Relaxed structures from a DFT study of these cases:
- a Ga dangling bond (backed by three N) with Zn in place of the Ga near the interface of Al2SiO5 on GaN(0001)
- a Ga dangling bond (backed by three N) near the interface of Al2SiO5 on GaN(0001)

They can include metastable forms and reference structures, such as a clean host or a free molecule. Learned potentials proposed many of the starting structures, and made any amorphous part.

A periodic cell (Al30Ga74H3N75O76Si15Zn), relaxed in HSE06:
274
Lattice="11.4785 0 0 -0.4415 11.47 0 0.5053 -0.5656 23.5528" pbc="T T T"
N 3.581 0.927 0.04
N 0.461 1.666 0.069
N 2.69 3.967 0.101
N 8.068 5.555 0.091
N 10.277 7.85 0.078
N 7.231 8.603 0.069
N 0.989 10.14 0.054
N 9.374 10.872 0.088
Ga 8.454 0.729 0.501
Ga 5.38 1.494 0.499
Ga 3.632 7.537 0.545
Ga 7.567 3.734 0.551
Ga 4.503 4.516 0.59
Ga 1.415 5.303 0.643
Ga 9.867 6.011 0.629
Ga 6.687 6.823 0.642
Ga 5.843 9.836 0.573
Ga 2.812 10.559 0.603
Ga 2.237 2.196 0.699
Ga 10.678 3.007 0.652
Ga 0.581 8.335 0.668
Ga 8.932 9.085 0.739
Ga -0.339 11.383 0.728
N 8.466 0.694 2.485
N 5.392 1.449 2.481
N 7.593 3.746 2.52
N 3.61 7.567 2.542
N 5.842 9.885 2.537
N 2.286 2.198 2.621
N 10.683 2.987 2.598
N 4.505 4.504 2.56
N 1.421 5.303 2.593
N 9.819 6.048 2.584
N 6.717 6.815 2.596
N 0.554 8.338 2.6
N 2.751 10.622 2.563
N -0.352 11.383 2.645
N 8.941 9.105 2.652
Ga 6.709 0.192 3.174
Ga 3.639 0.93 3.2
Ga 8.904 2.474 3.177
Ga 5.828 3.233 3.165
Ga 2.745 4.004 3.2
Ga 11.136 4.775 3.223
Ga 8.04 5.531 3.194
Ga 4.939 6.294 3.181
Ga 1.878 7.07 3.244
Ga 10.267 7.824 3.248
Ga 7.151 8.599 3.219
Ga 4.074 9.345 3.184
Ga 0.998 10.12 3.246
Ga 9.343 10.903 3.236
Ga 0.521 1.708 3.253
N 6.713 0.19 5.133
N 8.918 2.475 5.132
N 5.828 3.239 5.123
N 4.941 6.3 5.138
N 4.067 9.359 5.147
N 3.626 0.939 5.157
N 0.532 1.706 5.197
N 2.737 3.999 5.157
N 11.135 4.772 5.169
N 8.044 5.536 5.152
N 1.861 7.074 5.19
N 10.259 7.841 5.195
N 7.154 8.604 5.171
N 0.982 10.126 5.192
N 9.357 10.897 5.183
Ga 11.57 -0.079 5.83
Ga 8.474 0.703 5.793
Ga 5.386 1.464 5.778
Ga 2.306 2.218 5.809
Ga 10.681 2.988 5.789
Ga 7.591 3.747 5.768
Ga 4.505 4.518 5.773
Ga 1.426 5.28 5.8
Ga 9.812 6.051 5.795
Ga 6.702 6.81 5.777
Ga 3.638 7.577 5.801
Ga 0.545 8.35 5.844
Ga 8.918 9.108 5.823
Ga 5.823 9.876 5.795
Ga 2.75 10.627 5.822
N 8.483 0.71 7.737
N 5.374 1.474 7.724
N 10.689 2.991 7.737
N 7.592 3.749 7.72
N 4.497 4.521 7.724
N 1.429 5.285 7.745
N 9.826 6.06 7.742
N 6.696 6.81 7.726
N 3.639 7.574 7.744
N 5.814 9.882 7.747
N 11.567 -0.079 7.788
N 2.301 2.216 7.776
N 0.552 8.365 7.802
N 8.92 9.108 7.788
N 2.739 10.627 7.785
Ga 6.707 0.209 8.343
Ga 8.043 5.547 8.314
Ga 3.634 0.935 8.406
Ga 0.521 1.713 8.389
Ga 8.927 2.494 8.371
Ga 5.815 3.259 8.362
Ga 2.747 4.014 8.389
Ga 11.146 4.771 8.362
Ga 4.936 6.289 8.402
Ga 1.885 7.067 8.392
Ga 10.267 7.837 8.419
Ga 7.127 8.591 8.387
Ga 4.058 9.339 8.431
Ga 9.346 10.909 8.42
Ga 0.982 10.15 8.472
N 8.066 5.56 10.238
N 6.702 0.241 10.264
N 8.94 2.527 10.328
N 5.806 3.274 10.31
N 11.162 4.762 10.31
N 1.9 7.058 10.32
N 7.066 8.568 10.334
N 3.633 0.93 10.375
N 0.511 1.718 10.35
N 2.735 4.014 10.357
N 4.929 6.256 10.357
N 10.319 7.809 10.395
N 4.043 9.311 10.382
N 9.322 10.968 10.381
N 0.967 10.182 10.482
Zn 8.888 9.098 10.772
Ga 8.431 0.75 10.938
Ga 5.397 1.476 10.937
Ga 2.286 2.219 10.886
Ga 7.587 3.809 10.851
Ga 1.427 5.308 10.949
Ga 9.822 6.038 10.867
Ga 6.704 6.78 10.889
Ga 5.816 9.903 10.904
Ga 11.488 -0.037 11.028
Ga 10.697 3.014 10.97
Ga 4.488 4.512 11.04
Ga 0.598 8.331 10.954
Ga 3.639 7.526 11.109
Ga 2.796 10.609 11.1
O 5.907 10.395 12.616
O 2.229 2.091 12.75
O 7.572 3.818 12.702
O 9.79 5.658 12.71
O 6.858 6.391 12.671
O 8.335 1.077 12.815
O 5.448 1.824 12.801
O 1.181 5.461 12.85
O 1.066 8.19 12.75
O 11.093 0.378 12.886
O 11.106 3.157 12.881
O 4.15 4.159 12.911
O 3.59 7.049 12.885
O 3.239 10.491 12.876
Al 7.11 2.252 13.411
Al 0.61 1.776 13.515
Al 11.148 4.829 13.482
Al 8.192 5.405 13.501
Al 3.858 2.245 13.597
Al 9.504 0.154 13.825
Al 2.154 6.665 13.764
O 8.164 10 13.799
Si 6.467 10.059 14.042
Si 0.562 8.809 14.155
Al 6.362 7.027 14.263
O 10.475 8.856 14.271
Si 4.273 4.771 14.436
Si 2.85 10.815 14.382
O 1.326 10.187 14.481
O 8.14 7.038 14.594
O 5.958 8.636 14.574
O 3.442 0.915 14.668
O 5.559 5.598 14.834
Al 8.851 8.626 14.795
O 8.733 4.488 14.897
O 7.141 2.388 15.082
O 4.107 3.254 15.126
O 2.945 5.507 15.094
O 1.125 7.521 15.059
O 6.59 -0.33 15.169
O 0.763 1.702 15.189
O 11.19 5.233 15.257
O 9.688 0.7 15.417
O 3.584 10.294 15.816
Si 9.768 4.746 16.026
O 8.634 9.323 16.318
Al 0.107 6.743 16.428
Al 1.123 0.874 16.595
Si 6.716 2.425 16.578
Al 5.222 11.063 16.624
Al 3.713 2.369 16.715
O 5.36 1.488 16.816
O 10.097 3.355 16.843
O 0.818 10.624 16.898
Al 9.509 1.307 16.97
O 1.73 3.517 16.966
Al 2.761 5.015 16.955
O 9.718 6.101 16.96
O 6.605 3.867 17.233
O 2.747 0.998 17.314
O 11.177 8.195 17.314
O 1.47 6.186 17.416
Al 2.694 10.643 17.379
O 7.816 1.608 17.537
Al 11.686 3.245 17.703
O 4.004 3.858 17.728
O 3.9 6.591 17.698
O 6.719 6.755 17.748
O 6.567 10.112 17.749
Si 8.181 9.699 17.769
O 11.313 1.388 17.873
Si 0.422 9.435 17.945
O 9.401 -0.293 18.195
Al 8.441 6.71 18.218
O 2.046 9.045 18.169
O 4.254 10.782 18.186
Al 2.429 7.315 18.447
Si 5.325 6.877 18.527
Al 5.548 4.062 18.597
O 8.504 8.432 18.722
Al 10.768 0.139 19.241
O 11.302 4.103 19.157
Al 5.473 10.04 19.204
O 11.26 10.182 19.189
O 8.831 5.309 19.281
O 4.987 8.29 19.266
Al 7.54 1.723 19.398
O 9.153 2.549 19.497
O 6.188 2.799 19.646
O 5.371 5.565 19.555
Si 9.761 4.091 19.679
O 7.117 0.062 19.965
O 2.07 6.959 20.052
O 10.687 0.895 20.892
O 5.353 10.013 21.069
O 1.737 -0.373 21.316
O 1.411 2.573 21.331
O 10.131 3.821 21.304
O 2.318 4.729 21.327
O 9.387 7.305 21.316
O 8.031 9.826 21.348
O 7.647 1.962 21.356
O 4.6 2.619 21.426
O 6.349 7.484 21.363
O 2.92 9.038 21.38
Al 9.429 2.144 21.524
Si 6.231 2.927 21.523
O 6.684 4.47 21.508
Al 5.657 5.867 21.52
O 0.295 6.036 21.489
Si 2.406 6.36 21.503
O 4.044 6.679 21.512
Al 4.603 8.435 21.547
O 0.227 8.651 21.471
Si 6.756 10.786 21.478
Al 0.461 4.238 21.606
Al 7.922 8.12 21.733
Al 0.824 0.992 21.766
Al 3.043 3.21 21.809
Si 1.515 9.593 21.833
Si 10.871 7.32 21.876
H 4.032 0.364 22.575
H 8.536 5.005 22.625
H 9.886 10.224 22.625
N 7.175 -0.348 23.252
N 9.462 1.934 23.427
N 6.309 2.691 23.427
N 2.31 6.528 23.381
N 11.686 4.178 23.536
N 5.468 5.717 23.542
N 4.625 8.743 23.506
